Task: estimate the PBE+D3(BJ) result for VInN₂Cl₂ (space group Cm) (-1% equibiaxial strain in (100)).
Answer: total energy per atom referenced to zero strain 1.587 meV atom⁻¹ and average in-plane stress (tensile positive) -1.211 GPa

Q: What does PET-OMat-S (machine-learned potential) give for NbHf₄N₅ (space group I4/mmm) (-2.4% equibiaxial strain in (100))?
A: The total energy per atom referenced to zero strain is 19.59 meV atom⁻¹ and the average in-plane stress (tensile positive) is -11.75 GPa.

Q: What does Stillinger-Weber (force field) give for an ultrathin sheet of WSSe (in-plane strain: -1.2%, biaxial)?
A: The total energy per atom referenced to zero strain is 4.135 meV atom⁻¹ and the avg. in-plane σ_2D (tension > 0) is -1.908 N/m.

Q: What does GGA-PBEsol give for 2H-CuInO2 (space group P63/mmc) (+0.8% biaxial strain in the (11-20) plane)?
A: The total energy per atom referenced to zero strain is 1.430 meV atom⁻¹ and the average in-plane stress (tensile positive) is 2.124 GPa.

Task: estimate the GGA-PBE result for Pb₃S₂Se (space group P3̄m1) (+0.75% uniaxial deformation along [0001]).
Answer: total energy per atom referenced to zero strain 0.224 meV atom⁻¹ and σ (uniaxial, tension positive) 0.386 GPa

Task: estimate the BKS (force field) result for β-tridymite SiO₂ (-1.6% equibiaxial strain in (101̄0)).
Answer: total energy per atom referenced to zero strain 6.562 meV atom⁻¹ and average in-plane stress (tensile positive) -3.871 GPa

Q: What does CHGNet 0.3.0+D3(BJ) (machine-learned potential) give for ε-InSe (-1% equibiaxial strain in (0001))?
A: The total energy per atom referenced to zero strain is 0.518 meV atom⁻¹ and the average in-plane stress (tensile positive) is -0.257 GPa.

Q: What does r²SCAN+D3(BJ)-ATM give for CdCl2 (space group R-3m) (+2% biaxial strain in the (0001) plane)?
A: The total energy per atom referenced to zero strain is 4.220 meV atom⁻¹ and the average in-plane stress (tensile positive) is 1.326 GPa.

Task: estimate the SevenNet-0+D3(BJ) (machine-learned potential) result for NaMgAs (space group P4/nmm) (+1.2% biaxial strain in the (001) plane).
Answer: total energy per atom referenced to zero strain 1.165 meV atom⁻¹ and average in-plane stress (tensile positive) 0.699 GPa

Task: estimate the MACE-MPA-0+D3(BJ) (machine-learned potential) result for In3GaAl2N6 (space group P3m1) (-3% uniaxial strain along [0001], other dimensions held).
Answer: total energy per atom referenced to zero strain 10.20 meV atom⁻¹ and σ (uniaxial, tension positive) -8.271 GPa

Q: What does DFT-LDA give for willemite-II Si₃N₄ (applied [001]–[110] shear of +1.12%)?
A: The total energy per atom referenced to zero strain is 0.813 meV atom⁻¹ and the stress in shear is 2.458 GPa.

Task: estimate the r²SCAN+rVV10 result for ordered Sn₀.₃Si₀.₇ (space group R3m) ((0001)-plane biaxial strain: -2.4%, cell clamped out of plane).
Answer: total energy per atom referenced to zero strain 17.18 meV atom⁻¹ and average in-plane stress (tensile positive) -4.996 GPa

Q: What does PBE+D3(BJ) give for ordered Sn₀.₅Ge₀.₅O₂ (space group Cmmm) (+3% equibiaxial strain in (001))?
A: The total energy per atom referenced to zero strain is 17.90 meV atom⁻¹ and the average in-plane stress (tensile positive) is 8.415 GPa.

Task: estimate the PET-OMat-S (machine-learned potential) result for ordered KTa₀.₅Nb₀.₅O₃ (space group P4/mmm) (+2% equibiaxial strain in (001)).
Answer: total energy per atom referenced to zero strain 13.25 meV atom⁻¹ and average in-plane stress (tensile positive) 7.681 GPa

Q: What does Tersoff (force field) give for ordered Ge₀.₁Si₀.₉ (space group R3m) (+3% equibiaxial strain in (0001))?
A: The total energy per atom referenced to zero strain is 22.97 meV atom⁻¹ and the average in-plane stress (tensile positive) is 5.812 GPa.

Q: What does revPBE give for TiSiO₄ (space group Cmmm) (+1.5% uniaxial deformation along [001])?
A: The total energy per atom referenced to zero strain is 2.635 meV atom⁻¹ and the σ (uniaxial, tension positive) is 5.984 GPa.

Q: What does GGA-PBEsol give for Hf₂PbBaO₆ (space group P4/mmm) (-4.5% equibiaxial strain in (001)) (remark: doubtful)?
A: The total energy per atom referenced to zero strain is 83.90 meV atom⁻¹.

Q: What does PBE+D3(BJ) give for ordered Ga₀.₅Al₀.₅As₀.₅Sb₀.₅ (space group R3m) (+1.5% equibiaxial strain in (0001)) (remark: doubtful: it includes the strain energy of another functional's geometry)?
A: The total energy per atom referenced to zero strain is 1.619 meV atom⁻¹.

Q: What does SevenNet-0 (machine-learned potential) give for Al₂CdSe₂Te₂ (space group C2) (-1.5% equibiaxial strain in (001))?
A: The total energy per atom referenced to zero strain is 2.511 meV atom⁻¹ and the average in-plane stress (tensile positive) is -0.911 GPa.

Q: What does MACE-MPA-0 (machine-learned potential) give for CoFe3 (space group P4/mmm) (+1.5% biaxial strain in the (001) plane)?
A: The total energy per atom referenced to zero strain is 5.099 meV atom⁻¹ and the average in-plane stress (tensile positive) is 4.616 GPa.

Q: What does CHGNet 0.3.0+D3(BJ) (machine-learned potential) give for rhombohedral AlBiO₃ (-3% equibiaxial strain in (0001))?
A: The total energy per atom referenced to zero strain is 16.45 meV atom⁻¹ and the average in-plane stress (tensile positive) is -9.215 GPa.

Q: What does GGA-PBEsol give for AlIn₆As₄Sb₃ (space group R3m) ((0001)-plane biaxial strain: +2%, cell clamped out of plane)?
A: The total energy per atom referenced to zero strain is 9.013 meV atom⁻¹ and the average in-plane stress (tensile positive) is 2.236 GPa.

Q: What does GGA-PBE give for ordered ScIn₀.₅Ga₀.₅O₃ (space group R3) (-0.75% uniaxial deformation along [112̄0])?
A: The total energy per atom referenced to zero strain is 0.458 meV atom⁻¹ and the σ (uniaxial, tension positive) is -1.505 GPa.

Q: What does PET-OMat-S (machine-learned potential) give for BiPO₄ (space group Cmcm) (+2.25% equibiaxial strain in (010))?
A: The total energy per atom referenced to zero strain is 7.842 meV atom⁻¹ and the average in-plane stress (tensile positive) is 3.766 GPa.